First-principles data

Within PBEsol, randomly distributed substitutional Ta on Si sites in tantalum disilicide (space group P6$_2$22, hexagonal) (5% of Si sites, equivalent to 3.2 per 100 total lattice sites) is found to have a shortest distance from Ta to the nearest Ta of 2.68 Å, a shortest distance from Ta to the nearest Si of 2.55 Å and a shortest distance from Si to the nearest Si of 2.49 Å.